r2SCAN run on α-cristobalite BeF2 (P41212) finished: convex hull distance ΔE_hull = 6 meV/atom, cohesive energy per atom = 5.35 eV per atom, ρ = 2.23 g/cc [lab value: BeF2 (amorphous): density 1.98 g/cm³; BeF2 (phase not stated): cohesive energy 359.4 kcal/mol, or 5.195 eV per atom]
r2SCAN run on CuCaSrO2Cl2 (I4mm, No. 107) finished: convex hull distance ΔE_hull = 14 meV/atom, cohesive energy per atom = 4.65 eV per atom, ρ = 4.12 g/cc